With WC, we obtain for NiSi (nickel monosilicide) (space group #74) (lattice fixed to that of NiAl) a computed electronic band gap of 0.00 eV. When unstrained NiSi (Pnma) is measured, the band gap is 0 eV (metallic, no gap).

Calculations on SnPb3C2Ge2 (space group #25) with r2SCAN yield a volume of 24.2 Å³/atom.

With r2SCAN+D3(BJ), we obtain for CsRbIBr (space group #44) (remark: doubtful: it includes the strain energy of another functional's geometry) a formation energy per atom of -2.02 eV atom⁻¹.

With PBEsol, we obtain for IrPdSi2 (space group #26) a θD from the mean sound velocity of 404.4 K.

Calculations on MgZrIrAl (space group #216) with CAM-B3LYP (remark: without LO-TO splitting) yield a highest Γ-point phonon frequency of 335 cm^-1.

With HSE06, we obtain for Mg2CdZnTe3Se (space group #25) a volume of 31.0 Å³/atom.

Calculations on PtNi3 (space group #166) (strained +4.5% in shear between [1-100] and [0001]) with MEAM (force field) (remark: without LO-TO splitting) yield a highest Γ-point phonon frequency of 288 cm^-1.

With PBEsol, we obtain for Li4RaSb2 (space group #166) a bulk elastic modulus of 30 GPa.

With SevenNet-l3i5 (machine-learned potential), we obtain for Mg2Pt3Si (space group #166) a formation energy per atom of -0.87 eV atom⁻¹.

With r2SCAN, we obtain for CrMo3Ru2 (space group R-3m) a mass density of 10.27 g cm⁻³, a mean nearest-neighbour distance of 2.599 Å, a cell length a of 5.044 Å, a length of lattice vector c of 11.94 Å, an average nearest-neighbor distance around Cr (CN = 6) of 2.465 Å and an average nearest-neighbor distance around Mo (CN = 6) of 2.503 Å.

Calculations on Rb2AuAgSe2 (space group #12) with PBEsol yield a frequency of the lowest Γ-point optical mode (negative values denote imaginary frequencies) of 19.40 cm^-1, a one-third of the trace of the high-frequency dielectric tensor of 4.862 and a long-wavelength index of refraction (isotropic average) of 2.205.

Calculations on Na2CdSnS3Se (space group #8) with PBEsol (remark: doubtful) yield a static dielectric constant ε0 of 7.7.